First-principles data

According to DFT-PBEsol, the (001) surface of CoWP (Pnma) (10.0 Å film) has an average distance from each atom to its closest neighbor of 2.242 angstrom, a height difference between the highest and lowest nuclei in the film of 8.756 angstrom and a shortest interatomic contact of 2.148 angstrom.
According to DFT-PBEsol, a (010)-oriented film of titanium monosilicide (TiSi) (about 8 Å thick, with Hf for the outermost Ti) has a DOS within ~0.2 eV of EF of 0.706 states/eV per atom.
At the DFT (r2SCAN) level, a tin-for-antimony substitution in tetragonal dimanganese antimonide (No. 129) (1 in 8) (remark: not the ground state; doubtful: two programs disagree under PBEsol) shows a DOS within ~0.4 eV of EF of 0.585 states/eV per atom, a spin polarisation near the Fermi level of -35.69 % and a net μ_spin per cell of 60.61 Bohr magnetons.
At the rev-vdW-DF2 level, WMo2S3Se3 (No. 8) (remark: doubtful) shows an average electron effective mass of 0.55 mₑ.
According to PET-OMat-S (machine-learned potential), the (001) surface of Sc3Ga2N5 (C2/m) (9.8 Å film) has a surface energy of 1.68 J m-2.
According to PET-OMat-S (machine-learned potential), intermetallic InW3 (No. 225) (remark: doubtful: the cell and its end members may not have kept one structure) has a mixing energy relative to W and In in the Im-3m structure of 593.6 meV atom⁻¹.
At the AM05 level, the neutral tin self-interstitial in ordered Ge0.75Sn0.25 (No. 156) (32-atom cell, Ge-rich) (remark: doubtful: it includes the strain energy of another functional's geometry) shows an E_f of 0.40 eV.
At the DFT-PBEsol level, cubic cesium silver indium chloride (remark: doubtful) shows an average high-frequency dielectric constant of 3.993 and a n_avg (long-wavelength limit, mean over directions) of 1.998.
At the PBE+D3(BJ) level, the (11-20) facet of ordered GaP0.5As0.5 (No. 156) (3.9 Å film) shows a VBM depth below vacuum of 5.55 eV.
According to mBJ, a neutral vacant silicon site (site 2 of 6) in Si6Ge5Sn (No. 156) (36-atom cell) (remark: doubtful) has a net μ_spin per cell of 0.002 Bohr magnetons.
At the DFT (LDA) level, an antimony-for-manganese substitution in manganese sulfide (MnS) (No. 166) (1 in 14) (remark: doubtful: it includes the strain energy of another functional's geometry) shows an energy of substitution of 1.46 eV.
According to vdW-DF2, CoNi2Cl5Br (No. 8) has a magnetization M of 0.78 μB/atom.
At the DFT (LDA) level, the (111) facet of diamond (carbon) (18.6 Å film, hydrogen-capped) shows a conduction band minimum below the vacuum level of 1.00 eV.
At the LAK level, ordered TaW0.5Mo0.5P2 (No. 8) shows a DOS within ~0.4 eV of EF of 0.392 states/eV per atom.
According to DFT-PBEsol, Li4H8O4IBr2Cl (Pm) has a theoretical density of 2.794 g/cm³, an average distance from each atom to its closest neighbor of 1.467 angstrom, an a-axis lattice constant of 5.656 angstrom, a cell length b of 7.783 angstrom, a cell parameter along the c axis of 5.698 angstrom and a β (conventional cell) of 91.19 °.
According to DFT-PBEsol, TiW2 (Fmmm) has an average volume per atom of 15.7 A^3/atom.